Simulation summary

We ran optB88-vdW on a S-on-Se substitution (S_Se) (site 2 of 4) in NbW₃Se₈ (P6̄m2) (1 out of 24) and found that its near-Fermi-level density of states (DOS, window half-width ≈ 0.4 eV) is 0.234 states/eV per atom.